{"formula": "La₂Pt₂Pd₄B", "sg": "I4/mmm", "xc": "MACE-MPA-0 (machine-learned potential)", "formation enthalpy [eV per atom]": -0.83}
{"formula": "SrCaIn₂Al₂Se₈", "sg": "P422", "xc": "PET-MAD-S 1.6+D3(BJ) (machine-learned potential)", "formation enthalpy [eV per atom]": -1.31}
{"formula": "Ag₆Cu₃Al₂In", "sg": "C2/m", "xc": "vdW-DF3-opt2", "remark": "doubtful: it includes the strain energy of another functional's geometry", "formation enthalpy [eV per atom]": -0.01}
{"formula": "CrMoRu₆Al₄", "sg": "Amm2", "xc": "MACE-MPA-0 (machine-learned potential)", "formation enthalpy [eV per atom]": -0.48}
{"formula": "Ti₄FeRu₃Al₈", "sg": "P4̄3m", "xc": "DFT (PBEsol)", "formation enthalpy [eV per atom]": -0.51}
{"formula": "ScPd₆Ge₂", "sg": "P6̄2m", "xc": "hybrid DFT (HSE06)", "formation enthalpy [eV per atom]": -0.75}
{"formula": "Lu₂SiGeO₇", "sg": "Cm", "xc": "SevenNet-0 (machine-learned potential)", "formation enthalpy [eV per atom]": -3.00}
{"formula": "NaAgTa₂N₄", "sg": "I4̄", "xc": "PET-OMAD-S (machine-learned potential)", "formation enthalpy [eV per atom]": -0.71}
{"formula": "Y₂Sc₅N₇", "sg": "C2/m", "xc": "hybrid DFT (HSE06)", "formation enthalpy [eV per atom]": -1.96}
{"formula": "BiSeCl", "sg": "Pnma", "xc": "r2SCAN+D4", "formation enthalpy [eV per atom]": -0.80}
{"formula": "La4HfZrRu2As4O4", "sg": "I-42m", "xc": "MACE-MPA-0 (machine-learned potential)", "formation enthalpy [eV per atom]": -2.05}
{"formula": "ZrRuRhGa", "sg": "F-43m", "xc": "DFT (PBEsol)", "formation enthalpy [eV per atom]": -0.77}
{"formula": "Nb₂AgF₁₂", "sg": "P1̄", "xc": "SevenNet-0 (machine-learned potential)", "remark": "doubtful: it includes the strain energy of another functional's geometry", "formation enthalpy [eV per atom]": -2.57}
{"formula": "Mg4TeS3", "sg": "Cm", "xc": "PET-OMAD-S (machine-learned potential)", "formation enthalpy [eV per atom]": -1.24}
{"formula": "Hf2Zr3S7Se3", "sg": "Cm", "xc": "MS0", "remark": "doubtful: it includes the strain energy of another functional's geometry", "formation enthalpy [eV per atom]": -1.59}
{"formula": "Cs₂GeBr₄ClI", "sg": "I4mm", "xc": "hybrid DFT (HSE06)", "formation enthalpy [eV per atom]": -1.26}